First-principles data

We ran r2SCAN on Ge2Ni8Zn in Immm, no. 71 and found that its mean Bader charge on nickel atoms is -0.07 e, its mean Bader charge on zinc atoms is 0.28 e and its mean Bader charge on germanium atoms is 0.14 e.
We ran r2SCAN on LiRaRhF6 in P312 and found that its mean Bader charge on lithium atoms is 0.92 e, its mean Bader charge on radium atoms is 1.80 e, its mean Bader charge on rhodium atoms is 1.66 e and its mean Bader charge on fluorine atoms is -0.73 e.
We ran r2SCAN on Mo3Nb3Si2 in R32, no. 155 and found that its mean Bader charge on niobium atoms is 0.72 e, its mean Bader charge on molybdenum atoms is -0.10 e and its mean Bader charge on silicon atoms is -0.93 e.
We ran r2SCAN on SiSrZn in P6_3/mmc, no. 194 and found that its mean Bader charge on strontium atoms is 1.39 e, its mean Bader charge on zinc atoms is -0.26 e and its mean Bader charge on silicon atoms is -1.13 e.
When Ca2N4WZn in Pmn2_1, no. 31 is calculated with r2SCAN, the mean Bader charge on calcium atoms is 1.49 e, the mean Bader charge on zinc atoms is 1.11 e, the mean Bader charge on tungsten atoms is 2.40 e and the mean Bader charge on nitrogen atoms is -1.63 e.
We ran r2SCAN on HfIn2Sc in Cmmm, no. 65 and found that its mean Bader charge on scandium atoms is 1.23 e, its mean Bader charge on hafnium atoms is 0.77 e and its mean Bader charge on indium atoms is -1.00 e.
We ran r2SCAN on Hf2N4YZr in Imma, no. 74 and found that its mean Bader charge on yttrium atoms is 1.78 e, its mean Bader charge on hafnium atoms is 2.15 e, its mean Bader charge on zirconium atoms is 1.88 e and its mean Bader charge on nitrogen atoms is -1.99 e.
We ran r2SCAN on Ge3Ni12Zn in P4/mmm, no. 123 and found that its mean Bader charge on nickel atoms is -0.08 e, its mean Bader charge on zinc atoms is 0.32 e and its mean Bader charge on germanium atoms is 0.22 e.
We ran r2SCAN on Ti4AuSiN2 in P-6m2 and found that its mean Bader charge on titanium atoms is 1.52 e, its mean Bader charge on gold atoms is -1.20 e, its mean Bader charge on silicon atoms is -1.14 e and its mean Bader charge on nitrogen atoms is -1.88 e.
We ran r2SCAN on CoNb2Pt5 in Amm2, no. 38 and found that its mean Bader charge on niobium atoms is 1.64 e, its mean Bader charge on cobalt atoms is 0.28 e and its mean Bader charge on platinum atoms is -0.71 e.
We ran r2SCAN on MoPdPt4 in C2/m, no. 12 and found that its mean Bader charge on molybdenum atoms is 1.24 e, its mean Bader charge on palladium atoms is 0.03 e and its mean Bader charge on platinum atoms is -0.32 e.
We ran r2SCAN on GeN2Sc4Si in P-6m2, no. 187 and found that its mean Bader charge on scandium atoms is 1.63 e, its mean Bader charge on germanium atoms is -1.26 e, its mean Bader charge on silicon atoms is -1.31 e and its mean Bader charge on nitrogen atoms is -1.98 e.
We ran r2SCAN on Au4Ca2MgSr in R-3m, no. 166 and found that its mean Bader charge on strontium atoms is 1.38 e, its mean Bader charge on calcium atoms is 1.39 e, its mean Bader charge on magnesium atoms is 1.53 e and its mean Bader charge on gold atoms is -1.42 e.
We ran r2SCAN+rVV10 on C3H3IO2 in Cmce, no. 64 and found that its mean Bader charge on carbon atoms is 0.46 e, its mean Bader charge on hydrogen atoms is 0.31 e, its mean Bader charge on oxygen atoms is -1.23 e and its mean Bader charge on iodine atoms is 0.15 e.
When La4N2S3 in C2/c, no. 15 is calculated with r2SCAN, the mean Bader charge on lanthanum atoms is 1.88 e, the mean Bader charge on nitrogen atoms is -1.69 e and the mean Bader charge on sulfur atoms is -1.37 e.
We ran r2SCAN on Au2CrPd3 in Cmmm, no. 65 and found that its mean Bader charge on chromium atoms is 0.98 e, its mean Bader charge on palladium atoms is -0.20 e and its mean Bader charge on gold atoms is -0.19 e.
We ran r2SCAN on CoTiZr in P4/nmm, no. 129 and found that its mean Bader charge on zirconium atoms is 1.16 e, its mean Bader charge on titanium atoms is 1.10 e and its mean Bader charge on cobalt atoms is -2.26 e.
We ran r2SCAN on Ba2In6Sn in P-3m1 and found that its mean Bader charge on barium atoms is 1.18 e, its mean Bader charge on indium atoms is -0.32 e and its mean Bader charge on tin atoms is -0.44 e.
We ran r2SCAN+rVV10 on wurtz-stannite Ag2CdS4Sn and found that its mean Bader charge on silver atoms is 0.43 e, its mean Bader charge on cadmium atoms is 0.95 e, its mean Bader charge on tin atoms is 1.59 e and its mean Bader charge on sulfur atoms is -0.85 e.
We ran r2SCAN+U on O12Pu3SrTl2 in P-1, no. 2 and found that its mean Bader charge on thallium atoms is 0.86 e, its mean Bader charge on strontium atoms is 1.69 e, its mean Bader charge on plutonium atoms is 2.76 e and its mean Bader charge on oxygen atoms is -0.97 e.
When Ca3Mg7Rh4 in C2/m, no. 12 is calculated with r2SCAN, the mean Bader charge on calcium atoms is 1.33 e, the mean Bader charge on magnesium atoms is 1.31 e and the mean Bader charge on rhodium atoms is -3.28 e.
When Ag3Al4 in I4mm, no. 107 is calculated with r2SCAN, the mean Bader charge on silver atoms is -0.56 e and the mean Bader charge on aluminum atoms is 0.42 e.
When Ca2GaIn9 in P4/mmm, no. 123 is calculated with r2SCAN, the mean Bader charge on calcium atoms is 1.30 e, the mean Bader charge on indium atoms is -0.27 e and the mean Bader charge on gallium atoms is -0.14 e.
We ran r2SCAN+rVV10 on AgCl4CsRb in Cmcm, no. 63 and found that its mean Bader charge on cesium atoms is 0.86 e, its mean Bader charge on rubidium atoms is 0.88 e, its mean Bader charge on silver atoms is 0.83 e and its mean Bader charge on chlorine atoms is -0.64 e.